Computed values

Task: estimate the r2SCAN shifted to the HSE06 gap result for Ag3SBr (space group Cmcm).
Answer: computed onset energy in excess of the band gap E_g 0.17 eV, energy at which direct absorption first reaches 10 per micrometre 3.19 eV, linear absorption coefficient (direct transitions, 589 nm) 2.6 per μm and maximum theoretical PV efficiency for a 0.5-micrometer-thick absorber (direct absorption only) 25.9 %

Task: estimate the r2SCAN+rVV10 result for C16H9N3O2 (space group Cc).
Answer: 2p orbital population per C atom (occupied states) 2.7, occupied C 2p band centre relative to the VBM -4.41 eV, 1s orbital population per H atom (occupied states) 0.7, occupied H 1s band centre relative to the VBM -5.17 eV, 2p orbital population per O atom (occupied states) 4.6 and occupied O 2p band centre relative to the VBM -2.85 eV

Task: estimate the r²SCAN result for SnPdRhLaSb (space group P4/nmm).
Answer: wavelength at the reflectance minimum 390 nm and reflectance at the dip 33 %

Q: What does r2SCAN+rVV10 give for Rb2CsI3 (space group P-3m1)?
A: The hole effective mass m_h* in the (001) plane is 2.6 m0 and the m*_h,∥c is 3.0 m0.